Computed values

crystal	symmetry	system	functional	remark	result
CH4 on CH3-covered, Si-terminated NiSi2(111) (CH3 coverage 5.2 nm⁻²)	-	1.15 nm² cell	rev-vdW-DF2	this method missed its lab check on clean surfaces	Ead (negative = bound) -0.16 eV; E_ads − E_ads(clean surface), positive if weaker -0.04 eV
α-Al2O3	R-3c	carbon-silicon pair (C_O–Si_Al), charge 0, spin 1/2, about C1 symmetry, nucleus: Si with 5 O at 1.79 to 1.99 Å and 1 C at 1.80 Å, part of the defect, 1.8 Å from the atom with the most spin	hybrid DFT (HSE06)	the isotropic part lacks core polarization	smallest-magnitude principal value of the ²⁹Si hyperfine tensor 40.6 MHz; ²⁹Si hyperfine parameter A2 (principal values ordered by magnitude) 46.0 MHz; silicon-29 hyperfine interaction along the principal axis of strongest coupling 46.7 MHz
vapor-phase conversion of IrH(CO)3 into IrH(C2H5)I(CO)3 via CH3CH2I oxidative addition	-	-	ωB97M-V//ωB97X-D3(BJ)	-	Eckart tunnelling correction κ for the highest-energy TS at 100 °C 1.2; Eckart tunnelling correction κ for the highest-energy TS at 200 °C 1.1; Eckart tunnelling correction κ for the highest-energy TS at 300 °C 1.1; Eckart tunnelling correction κ for the highest-energy TS at 400 °C 1.1
bare (0001)-oriented ruthenium surface	-	C atom (bonded to 3 H and Hf, and to 2 Ru of the surface) of intact adsorbed HfCp2Me2, coverage 0.99 per nm²	RPBE ΔSCF on r2SCAN+rVV10 geometries	not checked against measurements; partly dissociated, with a bond stretched by over 18%	core-level C 1s binding-energy shift (relative to C bonded to 3 H and Hf in gaseous HfCp2Me2, after adding the adsorbate-free surface's work function) 1.17 eV
the reaction CH3CH2OH* → CH2CH2OH* + H* on Ir(111) precovered with 1.9 (MeCp) per nm²	-	1.61 nm² cell	rev-vdW-DF2	not checked against measurements	ΔE_rxn (species adsorbed separately) -0.11 eV
Ge(C3H4O3)(OH)3⁻ (aq)	-	trigonal bipyramidal, singlet, ligand bound by 1 alcohol O and 1 carboxyl O; ligand, in any protonation state: L-lactate	ωB97M-V/SMD//B3LYP-D4 with no outer waters	-	Wiberg bond index between Ge and the ligand alcohol O 0.67; Wiberg bond index between Ge and the carboxyl O of the ligand 0.40; minimum Ge–OH Wiberg bond order 0.65; WBI_max(Ge–OH) 0.72
thermal ALD of Pt on Pt(111) from Pt(CH3)3Cp, then O2, then CH3OH	-	doses: 10 Pa for 2 s then 100 Pa for 10 s then 100 Pa for 10 s, with 5 s purges	a mean-field microkinetic model on optB88-vdW//rev-vdW-DF2 (worse than guessing on published processes)	this model missed its lab check; depends on steps whose barriers are unknown; the precursor already loosens a ligand as it lands; the model has no sink for the precursor's carbon, so any that stays limits growth; self-limited growth	net Pt loading per cycle at T = 300 °C 3.8 atoms/nm²; net Pt loading per cycle at T = 400 °C 2.1 atoms/nm²
single Ir adatom on 1.5% biaxially tensile-strained Ag(111)	-	-	r2SCAN+rVV10	not checked against measurements; the saddle is unconfirmed; functionals disagree on its spin	Ea for hopping along the fast-diffusion direction 0.038 eV
GaSb	-	interstitial hydrogen atom (H_i), charge -1, no free-carrier scattering, 1e20 defects/cm³	PBEsol (partly with r2SCAN force constants) + T-matrix and Boltzmann transport	the same calculation in r2SCAN missed its lab check on dopants that give free carriers; the defect's scattering is probably a little low; from a small supercell, whose images affect the defect strongly; the host's gap nearly or wholly closes in this functional	average phonon-defect scattering rate at 0.5 THz due to force-constant changes only 0.13 ns⁻¹; average phonon-defect scattering rate at 1 THz due to force-constant changes only 5.4 ns⁻¹; average phonon-defect scattering rate at 1.5 THz due to force-constant changes only 55 ns⁻¹; average phonon-defect scattering rate at 2 THz due to force-constant changes only 46 ns⁻¹; average phonon-defect scattering rate at 3 THz due to force-constant changes only 25 ns⁻¹
3C-SiC	-	copper-on-silicon substitution (Cu_Si), 3C polytype, charge +1, spin 1, about C3v symmetry	hybrid DFT (HSE06)	-	total spin-up minus spin-down population of the C atoms 1.51 electrons; total spin-up minus spin-down population of the Cu atoms 0.40 electrons; total spin-up minus spin-down population of the Si atoms 0.10 electrons
amorphous indium gallium zinc oxide with an atomic ratio of In:Ga:Zn = 1:2:1	-	O atom (bonded to 1 In and 2 Ga at 1.85 to 2.11 Å), defect-free, quenched sample 8	r2SCAN with semicore states	such values missed their lab check; a learned potential made the glass	¹⁷O C_Q 4.95 MHz
(01-12) GaF3 at the fivefold site	-	reaction Ga* + F* + HBr(g) → GaBr* + HF(g) at a top Ga atom (originally bonded to 5 F), 2.01 nm² cell	ωB97M-V//r2SCAN+rVV10	not checked against measurements; a state may be metastable	reaction energy ΔE for taking up the ligand -0.26 eV